DFT results

We ran SevenNet-0 (machine-learned potential) on Ca6Pb2NF (Fm-3m) and found that its V/N is 24.8 A^3/atom.